DFT results

When a 4H-SiC channel with a Be₀.₆Ta₀.₄O₁.₆ dielectric is calculated with r²SCAN (remark: a learned potential made the glass), the density ρ of the insulating film is 5.377 g/cc and the relative permittivity of the insulating film at optical frequencies is 3.354.

When amorphous Be0.7Hf0.3O1.3 on InGaAs2 is calculated with r²SCAN (remark: a learned potential made the glass; this method failed its lab check), the density ρ of the insulating film is 5.580 g/cc and the relative permittivity of the insulating film at optical frequencies is 3.294.

When a GaN channel with a Ga₀.₆Pr₀.₄O₀.₉₁N₀.₃₉ dielectric is calculated with r²SCAN (remark: a learned potential made the glass), the density ρ of the insulating film is 5.769 g/cc and the relative permittivity of the insulating film at optical frequencies is 4.385.

We ran r²SCAN on a 4H-SiC channel with a B₀.₅Ti₀.₅O₁.₅N₀.₁₇ dielectric (remark: a learned potential made the glass) and found that its density ρ of the insulating film is 2.606 g/cc and its relative permittivity of the insulating film at optical frequencies is 3.680.

When a GaN channel with a Ca₀.₇La₀.₃O₁.₁₅ dielectric is calculated with r²SCAN (remark: a learned potential made the glass), the density ρ of the insulating film is 3.785 g/cc and the relative permittivity of the insulating film at optical frequencies is 3.423.

We ran r²SCAN on amorphous Al2Ge2O7 on 4H-SiC (remark: a learned potential made the glass) and found that its density ρ of the insulating film is 3.195 g/cc and its relative permittivity of the insulating film at optical frequencies is 2.501.

We ran r²SCAN on amorphous Si0.6Ca0.4O1.16N0.29 on SiGe (remark: a learned potential made the glass; this method failed its lab check) and found that its density ρ of the insulating film is 2.598 g/cc and its relative permittivity of the insulating film at optical frequencies is 2.709.

We ran r²SCAN on a 4H-SiC channel with an Y₀.₆Ge₀.₄O₁.₇ dielectric (remark: a learned potential made the glass) and found that its density ρ of the insulating film is 4.705 g/cc and its relative permittivity of the insulating film at optical frequencies is 3.373.